PBEsol ΔSCF on HSE06 geometries run on SiO2 on Si0.75Ge0.25(110) strained to Si, O atom (bonded to 2 Si at 1.62 Å with an angle of 128°; 2.2 Å from the defect's centre; 5.3 Å into the amorphous SiO2 from the interface) at a Si dangling bond (backed by three O) with added Cl (charge 0; 4.6 Å into the amorphous SiO2 from the interface) in a stack (remark: atoms' shifts narrowly missed their lab check; one small model of the interface) finished: O 1s CLS vs. the same atom with the defect absent = 0.18 eV, O 1s chemical shift due to initial-state effects, relative to the same atom in the defect-free system = 0.19 eV, ΔEB^final(O 1s), screening term only, vs. the same atom without the defect = -0.01 eV
HSE06 ΔSCF on r2SCAN geometries run on a-In-Zn-O (cation ratio In:Zn = 1:3), O atom (of a hydroxyl; neighbours Zn at 2.04 Å (which has 4 O), Zn at 2.07 Å (4 O), In at 2.31 Å (6 O); H at 1.005 Å; 1.01 Å from the defect) at interstitial H (charge +1; as a hydroxyl; nearest metals Zn at 2.2 Å, Zn at 2.5 Å, In at 2.7 Å, In at 2.8 Å and Zn at 2.8 Å) (remark: a learned potential made the glass; without the cell's charged background, about 0.2 eV higher per unit of positive charge) finished: O 1s XPS binding energy shift vs. the mean over O atoms in the defect-free film = 1.43 eV
r2SCAN ΔSCF run on a-In-Zn-O (cation ratio In:Zn = 5:1), O atom (neighbours In at 2.17 Å (which has 4 O), In at 2.18 Å (5 O), In at 2.19 Å (6 O), In at 2.33 Å (6 O); 3.61 Å from the defect) at an O vacancy holding two H (charge 0; as two H on metals; the missing O was bonded to 2 In and 1 Zn; nearest metals Zn at 1.9 Å, In at 2.2 Å, In at 2.4 Å, Zn at 3.2 Å and In at 3.4 Å) (remark: not checked against measurements; a learned potential made the glass; the structure isn't a minimum in HSE06) finished: O 1s XPS binding energy shift vs. the mean over O atoms in the defect-free film = 0.11 eV
HSE06 ΔSCF on r2SCAN geometries run on hexagonal La2O3, Zr_La center, charge -1, atom: O with 5 La at 2.48 to 2.81 Å, 3.4 Å from the defect (remark: such values missed their lab check) finished: O 1s BE shift referenced to the same crystallographic site in the pristine host = -0.33 eV, O 1s core-level binding energy shift relative to the average over O sites in the perfect crystal = -0.59 eV
r2SCAN ΔSCF on HSE06+D3(BJ) geometries run on amorphous Al2O3 on single-layer WSe2, O atom (bonded to 1 H at 0.96 Å and 1 Al at 1.76 Å with an angle of 111°; 2.9 Å from the defect's centre; 0.9 Å into the amorphous Al2O3 from the interface) at an O dangling bond (backed by one Al) (charge -1; 1.7 Å into the amorphous Al2O3 from the interface) in a stack (remark: atoms' shifts narrowly missed their lab check; one small model of the interface; includes a wider rearrangement of the stack; a bond of the stack has broken; the defect has rebonded away from its first site) finished: O 1s CLS vs. the same atom with the defect absent = -3.59 eV
PBEsol ΔSCF on r2SCAN+rVV10 geometries run on (0001)-oriented β-Si3N4 with surface concentrations of 6.0 × 10¹⁴ NH2/cm² and 6.0 × 10¹⁴ NH/cm², O atom (in a molecule with no bond to the surface; bonded to C and Hf; O-C 1.42 Å, O-Hf 1.91 Å) of intact adsorbed Hf(OtBu)4, surface concentration Γ = 0.67 nm⁻² (remark: not checked against measurements) finished: core-level O 1s binding-energy shift (relative to O bonded to C and Hf in gaseous Hf(OtBu)4) = -0.12 eV
PBEsol ΔSCF on HSE06 geometries run on Al2O3/Ge(001) interface, O atom (bonded to 4 Al at 1.79 to 2.08 Å; 2.5 Å from the defect's centre; 2.9 Å into the amorphous Al2O3 from the interface) at an O vacancy (charge +2; 3.5 Å into the amorphous Al2O3 from the interface) in a stack (remark: atoms' shifts narrowly missed their lab check; one small model of the interface; includes a wider rearrangement of the stack) finished: oxygen 1s binding energy minus its average over the interior of the amorphous Al2O3 lacking the defect = 1.28 eV, initial-state component of the O 1s binding-energy shift, referenced to the average peak position inside the pristine a-Al2O3 = 1.42 eV, final-state term in ΔEB(O 1s), taking the interior mean of the defect-free amorphous Al2O3 as zero = -0.14 eV
LAK ΔSCF on r2SCAN geometries run on amorphous 3:1:1 indium-gallium-zinc oxide, O atom (neighbours Zn at 1.96 Å (which has 4 O), Zn at 1.96 Å (4 O), Zn at 1.98 Å (4 O), In at 2.14 Å (6 O); 2.92 Å from the defect) at an O vacancy holding one H (charge -1; as H on metal; the missing O was bonded to 2 In and 2 Zn; nearest metals Zn at 1.7 Å, Zn at 1.9 Å, In at 2.4 Å, Zn at 2.5 Å and Ga at 3.2 Å) (remark: not checked against measurements; a learned potential made the glass; it may ionize in a larger cell; metals trap two of the electrons, and in HSE06 such forms are almost never as stable as charge +1; includes a lasting rearrangement of the glass; without the cell's charged background, about 0.2 eV higher per unit of positive charge) finished: O 1s XPS binding energy shift vs. the mean over O atoms in the defect-free film = 0.39 eV
HSE06 ΔSCF run on SiO2 on 4H-SiC(11-20), O atom (bonded to 1 C at 1.45 Å and 1 Si at 1.68 Å with an angle of 118°; 2.3 Å from the defect's centre; 0.5 Å into the amorphous SiO2 from the interface) at an O vacancy (charge 0; 0.6 Å into the amorphous SiO2 from the interface) in a stack (remark: atoms' shifts narrowly missed their lab check; one small model of the interface) finished: oxygen 1s binding energy minus its average over the interior of the amorphous SiO2 lacking the defect = -0.94 eV
HSE06 ΔSCF run on amorphous HfO2 on an amorphous In2O3 substrate, O atom (bonded to 2 In at 2.13 to 2.15 Å and 2 Hf at 2.18 to 2.25 Å; 2.3 Å from the defect's centre; 0.3 Å into the amorphous In2O3 from the interface) at an O vacancy (charge +2; 1.3 Å into the amorphous In2O3 from the interface) in a stack (remark: atoms' shifts narrowly missed their lab check; one small model of the interface; includes a wider rearrangement of the stack) finished: oxygen 1s binding energy minus its average over the interior of the amorphous In2O3 lacking the defect = 0.78 eV
r2SCAN ΔSCF on HSE06 geometries run on SiO2 on polar-face GaN, O atom (bonded to 1 Si at 1.59 Å and 1 Ga at 1.79 Å with an angle of 129°; 3.7 Å from the defect's centre; 0.9 Å into the amorphous SiO2 from the interface at the Ga face (0001) of GaN) at an N vacancy with added F (charge 0; 0.2 Å into the GaN from the interface at the Ga face (0001) of GaN) in a stack (remark: atoms' shifts narrowly missed their lab check; one small model of the interface) finished: O 1s CLS vs. the same atom with the defect absent = -0.76 eV
HSE06 ΔSCF run on amorphous Al2O3 on amorphous InGaZnO4, O atom (bonded to 1 H at 0.98 Å and 2 In at 2.11 to 2.20 Å; bonded to the added H; 4.1 Å into the amorphous InGaZnO4 from the interface) at C on O's site with added H (charge +7; 2.8 Å into the amorphous InGaZnO4 from the interface) in a stack (remark: atoms' shifts narrowly missed their lab check; one small model of the interface; includes a wider rearrangement of the stack; an unsure alignment; atoms move off their sites) finished: oxygen 1s binding energy minus its average over the interior of the amorphous InGaZnO4 lacking the defect = 2.15 eV
HSE06 ΔSCF on r2SCAN geometries run on alpha-quartz SiO2 [P3221, No. 154], Cu_i-Zr_Si complex, charge +1, atom: O with 1 Si at 1.63 Å, 1 Zr at 2.00 Å and 1 Cu at 2.04 Å, 2.0 Å from the defect (remark: such values missed their lab check) finished: O 1s XPS chemical shift relative to the defect-free host = 0.53 eV
r2SCAN ΔSCF on HSE06 geometries run on Al2O3 on (0001)-oriented GaN, O atom (bonded to 3 Al at 1.73 to 1.90 Å; 4.3 Å from the defect's centre; 2.9 Å into the amorphous Al2O3 from the interface at the Ga face (0001) of GaN) at interstitial H (charge -1; 3.3 Å into the amorphous Al2O3 from the interface at the Ga face (0001) of GaN) in a stack (remark: atoms' shifts narrowly missed their lab check; one small model of the interface; the glass has partly ordered; includes a wider rearrangement of the stack) finished: oxygen 1s binding energy minus its average over the interior of the amorphous Al2O3 lacking the defect = -0.72 eV
PBEsol ΔSCF on r2SCAN geometries run on sapphire (Al2O3), O_i-Hf_Al complex, charge -1, atom: O with 2 Al at 1.79 to 1.83 Å, 1 Hf at 1.99 Å and 2 O at 2.16 to 2.21 Å, 2.0 Å from the defect (remark: such values missed their lab check) finished: O 1s XPS chemical shift relative to the defect-free host = -1.87 eV
r2SCAN ΔSCF run on a-In-Ga-O (cation ratio In:Ga = 3:1), O atom (neighbours In at 2.03 Å (which has 6 O), In at 2.09 Å (5 O), In at 2.16 Å (6 O)), melt-quench model no. 7, without defects (remark: not checked against measurements; a learned potential made the glass) finished: O 1s XPS binding energy shift vs. the mean over O atoms in the defect-free film = -0.08 eV
r2SCAN ΔSCF run on amorphous 3:2:1 indium-gallium-zinc oxide, O atom (neighbours Zn at 2.09 Å (which has 4 O), In at 2.13 Å (6 O), In at 2.15 Å (5 O), In at 2.23 Å (6 O); 3.03 Å from the defect) at interstitial H (charge -1; as H on metal; nearest metals Zn at 1.7 Å, In at 2.0 Å, Ga at 3.0 Å, In at 3.3 Å and Zn at 3.4 Å) (remark: not checked against measurements; a learned potential made the glass; usually not the lowest form at this charge; includes a lasting rearrangement of the glass; without the cell's charged background, about 0.2 eV higher per unit of positive charge) finished: O 1s XPS binding energy shift vs. the mean over O atoms in the defect-free film = -0.69 eV
r2SCAN ΔSCF on HSE06 geometries run on amorphous SiO2 on amorphous InGaZnO4 (model 2), O atom (bonded to 1 H at 0.97 Å, 2 Zn at 2.00 to 2.10 Å and 1 In at 2.24 Å; bonded to the added H; 2.6 Å into the amorphous InGaZnO4 from the interface) at an O vacancy with added H and F (charge +2; 0.9 Å into the amorphous InGaZnO4 from the interface) in a stack (remark: atoms' shifts narrowly missed their lab check; one small model of the interface) finished: O 1s CLS vs. the same atom with the defect absent = 3.06 eV
r2SCAN ΔSCF on HSE06 geometries run on o-phase Hf0.5Zr0.5O2(100) on an amorphous SiO2 layer, O atom (bonded to 2 Zr at 2.11 to 2.41 Å and 2 Hf at 2.16 to 2.27 Å; 2.2 Å from the defect's centre; 5.1 Å into the orthorhombic Hf0.5Zr0.5O2 from the interface) at an O vacancy (charge +2; 5.9 Å into the orthorhombic Hf0.5Zr0.5O2 from the interface) in a stack (remark: atoms' shifts narrowly missed their lab check; one small model of the interface; the alloy is an ordered stand-in) finished: O 1s CLS vs. the same atom with the defect absent = 0.56 eV
r2SCAN ΔSCF run on amorphous In-Zn oxide (In:Zn = 2:1), O atom (neighbours Zn at 1.97 Å (which has 4 O), Zn at 1.98 Å (4 O), In at 2.06 Å (4 O), In at 2.35 Å (6 O)), defect-free, quenched sample 5 (remark: not checked against measurements; a learned potential made the glass) finished: O 1s XPS binding energy shift vs. the mean over O atoms in the defect-free film = 0.28 eV
r2SCAN ΔSCF run on zircon-type ZrSiO4, H_i-V_Zr complex, charge -3, atom: O with 1 H at 0.98 Å, 1 Si at 1.64 Å and 1 Zr at 2.27 Å, 1.0 Å from the defect (remark: such values missed their lab check) finished: O 1s XPS chemical shift relative to the defect-free host = 1.03 eV, initial-state O 1s binding-energy shift with respect to the pristine crystal = 0.30 eV, final-state term of the O 1s CLS (referenced to the defect-free bulk) = 0.73 eV
r2SCAN ΔSCF on HSE06 geometries run on HfO2/SiO2 on Si(001), O atom (bonded to 3 Hf at 2.09 to 2.17 Å; 4.8 Å from the defect's centre; 3.3 Å into the amorphous HfO2 from the SiO2/HfO2 interface nearest the channel's upper face) at an O vacancy (charge 0; 2.7 Å into the amorphous HfO2 from the SiO2/HfO2 interface nearest the channel's upper face) in a stack (remark: atoms' shifts narrowly missed their lab check; one small model of the interface) finished: O 1s CLS vs. the same atom with the defect absent = -0.03 eV
HSE06 ΔSCF on r2SCAN+rVV10 geometries run on (2×1)-reconstructed Ge(100) surface with one Ge–OH and one Ge–H per dimer, all Ge–OH on the same side of the row, O atom (in HO4Ru; bonded to Ru, and to 2 Ge of the surface) of reacted RuO4 (turned into HO4Ru (with H from the slab, on Ge)), surface concentration Γ = 0.78 nm⁻² (remark: not checked against measurements; other products may be lower) finished: O 1s binding energy shift relative to O bonded to Ru in gas-phase RuO4 = -3.89 eV
r2SCAN ΔSCF run on amorphous Ga-Zn oxide (Ga:Zn = 1:5), O atom (neighbours Zn at 1.94 Å (which has 4 O), Zn at 1.97 Å (5 O), Zn at 1.99 Å (4 O), Zn at 2.06 Å (4 O)), defect-free, quenched sample 6 (remark: not checked against measurements; a learned potential made the glass) finished: O 1s XPS binding energy shift vs. the mean over O atoms in the defect-free film = 0.05 eV